Computed values

1. hexagonal BaZrSe3 (P63/mmc): r2SCAN+rVV10 density 5.45 g/cm³, energy above competing phases 76 meV/atom, cohesive energy 5.15 eV/atom, states at Fermi level 0.04 per eV per atom
2. Zr₂SbN (P6₃/mmc, #194): r2SCAN meta-GGA density 7.55 g/cm³, cohesive energy 5.92 eV/atom, states at Fermi level 0.392 per eV per atom
3. Mg2ScTaO6 (P-1): r2SCAN+rVV10 density 5.41 g/cm³, energy above competing phases 42 meV/atom, cohesive energy 6.62 eV/atom
4. Hg₄SrBa (P6/mmm, #191): r2SCAN meta-GGA density 9.30 g/cm³, energy above competing phases -1 meV/atom, cohesive energy 1.52 eV/atom, states at Fermi level 0.73 per eV per atom